Computed values

FRbSnTe2 (P2_1/m, #11), in the RbSnSe2F lattice by r2SCAN meta-GGA → mean distance to the nearest neighbour 2.498 Å, mean distance from the Te site to its first shell of neighbours 2.904 Å
Hf2Pt9Ti (P-3m1, #164), (0001)-plane biaxial strain: -2.25%, cell clamped out of plane by PET-OMAD-S (machine-learned potential) → lowest optical phonon at the zone centre (negative if imaginary) 82.91 cm⁻¹
Sc7AlN8 (I4/mmm) by DFT (PBEsol) → elastic constant C44 174.1 GPa, Poisson's ratio (Hill average) 0.194, longitudinal speed of sound in a polycrystal 10.00 km/s, transverse speed of sound in a polycrystal 6.163 km/s, elastic Debye temperature 914.4 K
InIrRhTi (I-4m2, #119) by r2SCAN meta-GGA (remark: without LO-TO splitting) → top optical phonon 241 cm-1
In3AlAs4 (P3m1) by HSE06 hybrid DFT → calculated smallest direct gap 0.812 eV
Ba3SeTe2 (Immm, #71) by HSE06 hybrid DFT → volume 41.3 Å³/atom
MoNbW4 (C2/m, #12), under uniaxial strain of -1.5% in the [010] direction by MACE-MPA-0 (machine-learned potential) → lowest optical phonon at the zone centre (negative if imaginary) 143.3 cm⁻¹
HgMoRu (I4mm, #107), in the MoRuAu lattice by r2SCAN meta-GGA → calculated band gap 0.00 eV